DFT results

| formula | space group | system | theory | result |
|---|---|---|---|---|
| Li3RaP2 | C2/m | - | DFT-r2SCAN | energy separation ΔE to the next valence band 0.17 eV |
| C15 Pd₂Eu | - | - | DFT-r2SCAN | CIELAB lightness L* 80; colour parameter a* -4; b* coordinate in CIELAB colour space 1; CIELAB chroma C* 4 |
| LiNiN | Pmc21 | - | DFT-r2SCAN | elastic modulus c11 671 GPa; elastic modulus c12 16.5 GPa; elastic modulus c13 17.9 GPa; elastic modulus c22 36.1 GPa; elastic modulus c23 30.4 GPa; elastic modulus c33 51.7 GPa |
| CoCdKCl₅ | C2/c | - | r²SCAN+U+rVV10 | computed direct gap Eg^dir 3.62 eV |
| MnSr₂O₃F | P4/nmm | - | r²SCAN+U | nearest-neighbour Mn–O distance 1.91 Å; nearest-neighbour Sr–O distance 2.46 Å; nearest-neighbour Sr–F distance 2.50 Å |
| RuCa₆Sb₂ | P6̄2m | 121Sb Mössbauer spectroscopy | r²SCAN+rVV10 | δ(Sb) relative to InSb 1.48 mm/s; quadrupole coupling eQV_zz at the Sb site 1.23 mm/s; EFG Vzz (Sb) -2.80 ×10²¹ V/m²; Sb-site field-gradient asymmetry parameter 0.00 |
| SrAu4Si2 | Cmmm | - | DFT-r2SCAN | atomic volume 19 A^3/atom |
| Ga₂RhHf₂ | P4/mbm | - | DFT-r2SCAN | worst-axis ρ0λ 25.7 ×10⁻¹⁶ Ω m² |